Relaxed structures from a DFT study of atomic H adsorbed on Si-terminated tetragonal WSi2(112) precovered with 9.6 N per nm²

They can include metastable forms and reference structures, such as a clean host or a free molecule. Learned potentials proposed many of the starting structures, and made any amorphous part.

A slab (N12Si60W24), relaxed in rev-vdW-DF2 with the first 48 atoms held:
96
Lattice="12.8777 0 0 -3.2607 9.6582 0 0 0 22.5" pbc="T T F"
Si 3.079 3.092 6
Si 9.518 3.092 6
Si -0.154 6.311 6
Si 6.285 6.311 6
Si 3.051 9.531 6
Si 9.49 9.531 6
Si 5.51 2.3 6.67
Si 11.949 2.3 6.67
Si 2.276 5.519 6.67
Si 8.715 5.519 6.67
Si -0.957 8.739 6.67
Si 5.482 8.739 6.67
W 1.479 1.485 7.322
W 7.918 1.485 7.322
W 4.685 4.705 7.322
W 11.124 4.705 7.322
W 1.451 7.924 7.322
W 7.89 7.924 7.322
Si 3.887 0.671 7.973
Si 10.326 0.671 7.973
Si 0.654 3.89 7.973
Si 7.093 3.89 7.973
Si 3.86 7.109 7.973
Si 10.299 7.109 7.973
Si 3.085 3.098 8.643
Si 9.524 3.098 8.643
Si -0.148 6.317 8.643
Si 6.29 6.317 8.643
Si 3.057 9.537 8.643
Si 9.496 9.537 8.643
W 5.493 2.283 9.294
W 11.932 2.283 9.294
W 2.26 5.503 9.294
W 8.699 5.503 9.294
W -0.973 8.722 9.294
W 5.465 8.722 9.294
Si 1.462 1.468 9.946
Si 7.901 1.468 9.946
Si 4.668 4.688 9.946
Si 11.107 4.688 9.946
Si 1.435 7.907 9.946
Si 7.874 7.907 9.946
Si 3.893 0.676 10.616
Si 10.332 0.676 10.616
Si 0.66 3.896 10.616
Si 7.099 3.896 10.616
Si 3.866 7.115 10.616
Si 10.304 7.115 10.616
W 3.068 3.101 11.173
W 6.304 6.306 11.237
W 9.469 3.131 11.347
W 9.497 9.519 11.286
W -0.112 6.285 11.395
W 3.036 9.553 11.394
Si 8.676 5.591 11.875
Si -0.945 8.687 11.934
Si 5.433 2.303 11.954
Si 11.906 2.28 11.953
Si 2.308 5.403 12.008
Si 5.458 8.708 11.988
Si 1.507 1.51 12.34
Si 4.667 4.775 12.413
Si 1.587 7.792 12.549
Si 7.925 8.02 12.572
Si 11.154 4.743 12.679
Si 7.925 1.531 12.759
W 3.853 0.696 13.144
W 3.949 7.107 13.249
W 10.322 7.182 13.23
W 10.356 0.72 13.271
W 0.678 3.714 13.251
W 6.891 4.002 13.285
Si 9.368 3.558 13.92
Si 0.046 5.926 14.107
Si -2.812 9.487 14.057
N 1.253 8.511 14.195
Si 2.867 9.489 14.215
Si 2.42 2.252 14.455
Si 5.156 2.756 14.587
Si 5.78 5.755 14.612
N 12.02 0.636 14.748
Si 11.955 2.359 14.675
N 8.336 4.727 14.669
Si 8.475 6.481 14.743
Si -0.451 8.516 14.664
Si 5.932 8.659 14.687
N 10.227 2.388 14.776
N 4.191 8.581 14.809
N 2.114 0.446 14.877
N 5.24 1.109 14.926
N 1.39 5.244 14.901
Si 3.01 4.927 15.028
N -1.011 6.962 14.957
N 6.817 7.082 15.098
N 4.224 6.037 15.232
N 3.576 3.319 15.271

A slab (N12Si60W24), relaxed in rev-vdW-DF2 with the first 48 atoms held:
96
Lattice="12.8777 0 0 -3.2607 9.6582 0 0 0 22.5" pbc="T T F"
Si 3.079 3.092 6
Si 9.518 3.092 6
Si -0.154 6.311 6
Si 6.285 6.311 6
Si 3.051 9.531 6
Si 9.49 9.531 6
Si 5.51 2.3 6.67
Si 11.949 2.3 6.67
Si 2.276 5.519 6.67
Si 8.715 5.519 6.67
Si -0.957 8.739 6.67
Si 5.482 8.739 6.67
W 1.479 1.485 7.322
W 7.918 1.485 7.322
W 4.685 4.705 7.322
W 11.124 4.705 7.322
W 1.451 7.924 7.322
W 7.89 7.924 7.322
Si 3.887 0.671 7.973
Si 10.326 0.671 7.973
Si 0.654 3.89 7.973
Si 7.093 3.89 7.973
Si 3.86 7.109 7.973
Si 10.299 7.109 7.973
Si 3.085 3.098 8.643
Si 9.524 3.098 8.643
Si -0.148 6.317 8.643
Si 6.29 6.317 8.643
Si 3.057 9.537 8.643
Si 9.496 9.537 8.643
W 5.493 2.283 9.294
W 11.932 2.283 9.294
W 2.26 5.503 9.294
W 8.699 5.503 9.294
W -0.973 8.722 9.294
W 5.465 8.722 9.294
Si 1.462 1.468 9.946
Si 7.901 1.468 9.946
Si 4.668 4.688 9.946
Si 11.107 4.688 9.946
Si 1.435 7.907 9.946
Si 7.874 7.907 9.946
Si 3.893 0.676 10.616
Si 10.332 0.676 10.616
Si 0.66 3.896 10.616
Si 7.099 3.896 10.616
Si 3.866 7.115 10.616
Si 10.304 7.115 10.616
W 3.071 3.086 11.168
W 6.277 6.295 11.246
W 9.477 9.542 11.205
W 9.507 3.074 11.431
W -0.162 6.324 11.368
W 3.084 9.527 11.364
Si 5.46 2.29 11.941
Si 2.232 5.455 11.938
Si 8.701 5.534 11.993
Si 5.498 8.68 11.976
Si -1.012 8.796 11.98
Si 11.948 2.217 12.062
Si 1.524 1.569 12.383
Si 4.645 4.703 12.354
Si 7.965 7.936 12.383
Si 1.47 8.029 12.656
Si 7.986 1.531 12.797
Si 11.157 4.723 12.756
W 3.906 0.725 13.183
W 0.656 3.916 13.237
W 6.971 3.981 13.243
W 3.842 7.047 13.176
W 10.349 7.215 13.205
W 10.379 0.499 13.302
Si 6.448 0.124 14.036
Si 0.121 6.613 14.049
Si 9.702 3.303 14.208
Si 5.676 5.872 14.159
Si 5.149 2.842 14.608
Si 2.755 5.239 14.568
Si 8.707 8.682 14.618
Si 5.747 8.403 14.727
N 5.241 1.111 14.811
N 1.037 5.35 14.812
N 2.595 0.716 14.902
Si 2.139 2.337 14.919
N -1.063 7.502 14.89
N 4.015 8.518 14.864
Si 12.177 1.542 15.05
N 10.544 2.04 15.027
N 3.418 3.521 14.98
N 8.43 4.192 14.971
Si 7.921 5.83 15.017
N 9.066 7.032 14.959
Si -1.748 9.066 14.96
N 0.508 2.744 15.087
N 6.427 6.782 15.427
N 0.014 0.044 15.72

A slab (HN12Si60W24), relaxed in rev-vdW-DF2 with the first 48 atoms held:
97
Lattice="12.8777 0 0 -3.2607 9.6582 0 0 0 25" pbc="T T F"
Si 3.079 3.092 6
Si 9.518 3.092 6
Si -0.154 6.311 6
Si 6.285 6.311 6
Si 3.051 9.531 6
Si 9.49 9.531 6
Si 5.51 2.3 6.67
Si 11.949 2.3 6.67
Si 2.276 5.519 6.67
Si 8.715 5.519 6.67
Si -0.957 8.739 6.67
Si 5.482 8.739 6.67
W 1.479 1.485 7.322
W 7.918 1.485 7.322
W 4.685 4.705 7.322
W 11.124 4.705 7.322
W 1.451 7.924 7.322
W 7.89 7.924 7.322
Si 3.887 0.671 7.973
Si 10.326 0.671 7.973
Si 0.654 3.89 7.973
Si 7.093 3.89 7.973
Si 3.86 7.109 7.973
Si 10.299 7.109 7.973
Si 3.085 3.098 8.643
Si 9.524 3.098 8.643
Si -0.148 6.317 8.643
Si 6.29 6.317 8.643
Si 3.057 9.537 8.643
Si 9.496 9.537 8.643
W 5.493 2.283 9.294
W 11.932 2.283 9.294
W 2.26 5.503 9.294
W 8.699 5.503 9.294
W -0.973 8.722 9.294
W 5.465 8.722 9.294
Si 1.462 1.468 9.946
Si 7.901 1.468 9.946
Si 4.668 4.688 9.946
Si 11.107 4.688 9.946
Si 1.435 7.907 9.946
Si 7.874 7.907 9.946
Si 3.893 0.676 10.616
Si 10.332 0.676 10.616
Si 0.66 3.896 10.616
Si 7.099 3.896 10.616
Si 3.866 7.115 10.616
Si 10.304 7.115 10.616
W 3.065 3.099 11.175
W 6.306 6.3 11.239
W 9.482 9.525 11.239
W 9.474 3.13 11.355
W -0.113 6.284 11.385
W 3.036 9.554 11.393
Si 11.926 2.277 11.948
Si 8.683 5.589 11.886
Si -0.966 8.688 11.938
Si 5.422 2.287 11.973
Si 2.315 5.418 12.007
Si 5.473 8.707 11.981
Si 1.508 1.502 12.345
Si 4.668 4.775 12.401
Si 1.544 7.834 12.562
Si 7.955 8.021 12.565
Si 11.189 4.735 12.717
Si 7.938 1.518 12.754
W 3.857 0.657 13.154
W 0.698 3.724 13.25
W 3.943 7.119 13.23
W 10.324 7.158 13.231
W 10.389 0.708 13.261
W 6.887 3.993 13.291
Si 9.393 3.536 13.924
Si 0.049 6.036 14.051
Si -2.69 9.416 14.147
N 1.363 8.517 14.228
Si 2.919 9.519 14.224
Si 2.401 2.19 14.483
Si 5.13 2.759 14.59
Si 5.749 5.758 14.584
N 12.099 0.622 14.691
Si 11.989 2.343 14.658
N 8.331 4.683 14.669
Si 5.972 8.647 14.678
N 10.261 2.364 14.78
Si 8.476 6.445 14.754
N -0.953 7.168 14.818
N 4.24 8.588 14.803
N 2.182 0.378 14.885
N 1.322 5.251 14.9
N 5.251 1.117 14.953
Si 2.944 4.896 15.007
N 6.813 7.058 15.094
N 4.167 6.009 15.168
N 3.544 3.298 15.276
Si -0.084 8.575 15.31
H 0.343 8.631 16.727

A slab (HN12Si60W24), relaxed in rev-vdW-DF2 with the first 48 atoms held:
97
Lattice="12.8777 0 0 -3.2607 9.6582 0 0 0 25" pbc="T T F"
Si 3.079 3.092 6
Si 9.518 3.092 6
Si -0.154 6.311 6
Si 6.285 6.311 6
Si 3.051 9.531 6
Si 9.49 9.531 6
Si 5.51 2.3 6.67
Si 11.949 2.3 6.67
Si 2.276 5.519 6.67
Si 8.715 5.519 6.67
Si -0.957 8.739 6.67
Si 5.482 8.739 6.67
W 1.479 1.485 7.322
W 7.918 1.485 7.322
W 4.685 4.705 7.322
W 11.124 4.705 7.322
W 1.451 7.924 7.322
W 7.89 7.924 7.322
Si 3.887 0.671 7.973
Si 10.326 0.671 7.973
Si 0.654 3.89 7.973
Si 7.093 3.89 7.973
Si 3.86 7.109 7.973
Si 10.299 7.109 7.973
Si 3.085 3.098 8.643
Si 9.524 3.098 8.643
Si -0.148 6.317 8.643
Si 6.29 6.317 8.643
Si 3.057 9.537 8.643
Si 9.496 9.537 8.643
W 5.493 2.283 9.294
W 11.932 2.283 9.294
W 2.26 5.503 9.294
W 8.699 5.503 9.294
W -0.973 8.722 9.294
W 5.465 8.722 9.294
Si 1.462 1.468 9.946
Si 7.901 1.468 9.946
Si 4.668 4.688 9.946
Si 11.107 4.688 9.946
Si 1.435 7.907 9.946
Si 7.874 7.907 9.946
Si 3.893 0.676 10.616
Si 10.332 0.676 10.616
Si 0.66 3.896 10.616
Si 7.099 3.896 10.616
Si 3.866 7.115 10.616
Si 10.304 7.115 10.616
W 3.074 3.097 11.144
W 6.306 6.299 11.264
W 9.494 9.551 11.273
W 9.481 3.12 11.384
W -0.136 6.307 11.364
W 3.039 9.522 11.418
Si 8.699 5.582 11.884
Si -0.952 8.718 11.919
Si 5.441 2.273 11.952
Si 11.941 2.292 11.988
Si 2.271 5.424 11.963
Si 5.48 8.729 11.974
Si 1.565 1.592 12.423
Si 4.672 4.699 12.375
Si 7.948 8.011 12.555
Si 11.205 4.739 12.736
Si 1.491 7.844 12.654
Si 7.921 1.481 12.791
W 3.891 0.66 13.12
W 0.677 3.84 13.235
W 3.944 7.023 13.179
W 10.305 7.177 13.202
W 10.359 0.675 13.257
W 6.941 3.965 13.259
Si 9.458 3.537 13.957
Si -2.747 9.438 14.038
Si -0.06 6.127 14.05
Si 5.85 5.939 14.189
N 1.272 8.578 14.305
Si 2.85 9.502 14.324
Si 5.048 2.854 14.539
Si 2.86 5.142 14.568
Si 5.851 8.575 14.611
N 11.984 0.453 14.703
N 8.346 4.658 14.672
N 2.126 0.476 14.832
Si 2.033 2.306 14.82
Si 8.485 6.429 14.77
N -1.051 7.27 14.815
N 5.182 1.207 14.913
N 10.281 2.373 14.865
N 1.223 5.405 14.876
N 4.122 8.486 14.889
Si 11.948 2.117 14.974
N 3.428 3.451 15.05
N 6.838 7.066 15.101
Si -0.185 8.665 15.331
N 0.506 2.867 15.375
H 0.174 8.744 16.766

A slab (N12Si60W24), relaxed in rev-vdW-DF2 with the first 48 atoms held:
96
Lattice="12.8777 0 0 -3.2607 9.6582 0 0 0 25" pbc="T T F"
Si 3.079 3.092 6
Si 9.518 3.092 6
Si -0.154 6.311 6
Si 6.285 6.311 6
Si 3.051 9.531 6
Si 9.49 9.531 6
Si 5.51 2.3 6.67
Si 11.949 2.3 6.67
Si 2.276 5.519 6.67
Si 8.715 5.519 6.67
Si -0.957 8.739 6.67
Si 5.482 8.739 6.67
W 1.479 1.485 7.322
W 7.918 1.485 7.322
W 4.685 4.705 7.322
W 11.124 4.705 7.322
W 1.451 7.924 7.322
W 7.89 7.924 7.322
Si 3.887 0.671 7.973
Si 10.326 0.671 7.973
Si 0.654 3.89 7.973
Si 7.093 3.89 7.973
Si 3.86 7.109 7.973
Si 10.299 7.109 7.973
Si 3.085 3.098 8.643
Si 9.524 3.098 8.643
Si -0.148 6.317 8.643
Si 6.29 6.317 8.643
Si 3.057 9.537 8.643
Si 9.496 9.537 8.643
W 5.493 2.283 9.294
W 11.932 2.283 9.294
W 2.26 5.503 9.294
W 8.699 5.503 9.294
W -0.973 8.722 9.294
W 5.465 8.722 9.294
Si 1.462 1.468 9.946
Si 7.901 1.468 9.946
Si 4.668 4.688 9.946
Si 11.107 4.688 9.946
Si 1.435 7.907 9.946
Si 7.874 7.907 9.946
Si 3.893 0.676 10.616
Si 10.332 0.676 10.616
Si 0.66 3.896 10.616
Si 7.099 3.896 10.616
Si 3.866 7.115 10.616
Si 10.304 7.115 10.616
W 3.066 3.093 11.184
W 6.304 6.302 11.239
W 9.481 9.525 11.238
W 9.474 3.131 11.355
W -0.109 6.287 11.387
W 3.036 9.554 11.392
Si 11.919 2.285 11.943
Si 8.681 5.591 11.886
Si -0.963 8.688 11.937
Si 5.424 2.289 11.975
Si 2.317 5.417 12.003
Si 5.471 8.709 11.983
Si 1.486 1.496 12.344
Si 4.671 4.775 12.407
Si 1.552 7.83 12.554
Si 7.95 8.023 12.565
Si 11.184 4.739 12.722
Si 7.941 1.522 12.758
W 3.862 0.657 13.167
W 0.694 3.733 13.245
W 3.946 7.122 13.237
W 10.316 7.161 13.226
W 10.391 0.713 13.262
W 6.893 3.998 13.288
Si 9.39 3.542 13.928
Si 0.077 6.037 14.035
Si -2.708 9.439 14.1
N 1.383 8.531 14.232
Si 2.935 9.534 14.225
Si 2.412 2.242 14.454
Si 5.146 2.776 14.598
Si 5.762 5.773 14.58
N 12.093 0.629 14.699
Si 11.99 2.352 14.66
N 8.334 4.689 14.679
Si 5.978 8.649 14.673
N 2.203 0.42 14.823
N 10.261 2.37 14.778
Si 8.483 6.448 14.754
N -0.927 7.194 14.768
N 4.246 8.597 14.808
N 5.246 1.127 14.947
N 1.348 5.268 14.892
Si 2.971 4.926 15.011
N 6.827 7.068 15.096
N 4.194 6.032 15.198
N 3.558 3.321 15.269
Si -0.095 8.602 15.298
